formula & space group & theory & remark & result \\
\hline
AgAlSiO4 & I-4 & r²SCAN & signs depend on the cell's orientation & d14 (SHG) 0.00 pm/V \\
HfO₄Sn & I4̄m2 & r²SCAN & signs depend on the cell's orientation & d31 (SHG) -0.12 pm/V \\
La3CuSiS7 & P63 & r²SCAN & signs depend on the cell's orientation & d33 (SHG) 0.33 pm/V \\
AlCuLa₂S₅ & Cmc2₁ & r²SCAN & signs depend on the cell's orientation & d33 (SHG) 1.49 pm/V \\
AlBiS₅Sr₂ & Cmc2₁ & r²SCAN & signs depend on the cell's orientation & d31 (SHG) -0.33 pm/V \\
Al₂GeTe₄ & I4̄ & r²SCAN & signs depend on the cell's orientation & d14 (SHG) -4.29 pm/V \\
magnesium aluminium oxide (MgAl₂O₄) & P3m1 & r²SCAN & signs depend on the cell's orientation & d33 (SHG) -0.15 pm/V; d22 (SHG) 0.11 pm/V; d31 (SHG) 0.06 pm/V \\
strontium dialuminate (SrAl₄O₇) & Pmn2₁ & r²SCAN & signs depend on the cell's orientation & d31 (SHG) -0.21 pm/V \\
Al₃BN₄ & Cm & r²SCAN & signs depend on the cell's orientation & d11 (SHG) 1.87 pm/V; d33 (SHG) -1.85 pm/V; d13 (SHG) 1.08 pm/V; d32 (SHG) 0.83 pm/V; d31 (SHG) 0.63 pm/V; d12 (SHG) -0.44 pm/V \\
NaSiBO4 & P63 & r²SCAN & signs depend on the cell's orientation & d31 (SHG) -0.08 pm/V; d33 (SHG) 0.08 pm/V \\
aluminium tetraoxycarbide (Al₄CO₄) & Cmc2₁ & r²SCAN & signs depend on the cell's orientation & d33 (SHG) -1.28 pm/V; d31 (SHG) -0.74 pm/V; d32 (SHG) 0.07 pm/V \\
Mg3BiSb & P3m1 & r²SCAN & signs depend on the cell's orientation & d33 (SHG) 3.06 pm/V \\
IrSSb & Pca2₁ & r²SCAN & signs depend on the cell's orientation & d33 (SHG) -1.74 pm/V \\
Mg₂N₄SiSn & I4̄2m & r²SCAN & signs depend on the cell's orientation & d14 (SHG) 0.46 pm/V \\
CuS₇SnTb₃ & P6₃ & r²SCAN & signs depend on the cell's orientation & d31 (SHG) -2.75 pm/V \\
K₂O₆Si₂Zn & C222₁ & r²SCAN & signs depend on the cell's orientation & d14 (SHG) -0.06 pm/V \\
Pr3Si2O7Cl3 & P21 & r²SCAN & signs depend on the cell's orientation & d16 (SHG) -1.25 pm/V; d22 (SHG) -1.05 pm/V; d14 (SHG) -0.75 pm/V; d23 (SHG) 0.25 pm/V \\